the gas-phase reaction Nb(SiMe3)Cl4 → NbCl4 + SiMe3 | r2SCAN-D4//PBE0-D3(BJ) (remark: not checked against measurements) | bond-breaking enthalpy at 298 K 148.7 kJ mol⁻¹
gas-phase reaction AsH2(SiMe3) → AsH2 + SiMe3 | ωB97M-V//PBE0-D3(BJ) | bond-breaking enthalpy at 298 K 289.9 kJ mol⁻¹ | reaction Gibbs free energy at 298 K and 1 bar 243 kJ mol⁻¹ | reaction Gibbs free energy at 500 K and 1 bar 211 kJ mol⁻¹ | reaction Gibbs free energy at 700 K and 1 bar 180 kJ mol⁻¹
gas-phase reaction AlH2(OEt) → AlH(OEt) + H | PBE0-D3(BJ) (remark: not checked against measurements) | bond-breaking enthalpy at 298 K 332.6 kJ mol⁻¹ | ΔS(298 K, 1 bar) for the reaction 117 J/(mol K)
gas-phase reaction SiEtCl3 → SiCl3 + Et | ωB97M(2)//PBE0-D3(BJ) | bond-breaking enthalpy at 298 K 387.7 kJ mol⁻¹
gas-phase reaction SnCl2(SMe2) → SnCl2 + Me2S | r2SCAN-D4//PBE0-D3(BJ) (remark: not checked against measurements) | bond-breaking enthalpy at 298 K 87.3 kJ mol⁻¹
gas-phase reaction InEt2 → InEt + Et | ωB97M-V//PBE0-D3(BJ) (remark: not checked against measurements) | bond-breaking enthalpy at 298 K 94.6 kJ mol⁻¹ | reaction Gibbs free energy at 298 K and 1 bar 46 kJ mol⁻¹ | reaction Gibbs free energy at 500 K and 1 bar 10 kJ mol⁻¹ | reaction Gibbs free energy at 700 K and 1 bar -25 kJ mol⁻¹
the gas-phase reaction Li(acac) → Li + acac, acac: acetylacetonato | ωB97M-V//PBE0-D3(BJ) (remark: not checked against measurements) | bond-breaking enthalpy at 298 K 485.2 kJ mol⁻¹ | reaction Gibbs free energy at 298 K and 1 bar 443 kJ mol⁻¹ | reaction Gibbs free energy at 500 K and 1 bar 414 kJ mol⁻¹ | reaction Gibbs free energy at 700 K and 1 bar 385 kJ mol⁻¹
gas-phase reaction RhCp(cod) → RhCp + cod, cod: 1,5-cyclooctadiene | ωB97M(2)//PBE0-D3(BJ) (remark: not checked against measurements) | bond-breaking enthalpy at 298 K 398.8 kJ mol⁻¹
the gas-phase reaction Ni(CO)4 → Ni(CO)3 + CO | PBE0-D3(BJ) (remark: this method missed its lab check) | bond-breaking enthalpy at 298 K 111.9 kJ mol⁻¹ | ΔS(298 K, 1 bar) for the reaction 160 J/(mol K)
gas-phase reaction InCl3(NH3) → InCl3 + NH3 | CCSD(T)//PBE0-D3(BJ) | bond-breaking enthalpy at 298 K 119.5 kJ mol⁻¹
gas-phase reaction GeF3(OH) → GeF2(OH) + F | ωB97M-V//PBE0-D3(BJ) | bond-breaking enthalpy at 298 K 514.5 kJ mol⁻¹ | reaction Gibbs free energy at 298 K and 1 bar 471 kJ mol⁻¹ | reaction Gibbs free energy at 500 K and 1 bar 440 kJ mol⁻¹ | reaction Gibbs free energy at 700 K and 1 bar 410 kJ mol⁻¹
gas-phase reaction MnCp(CO)2(PH3) → MnCp(CO)(PH3) + CO | CCSD(T)//PBE0-D3(BJ) | bond-breaking enthalpy at 298 K 216.7 kJ mol⁻¹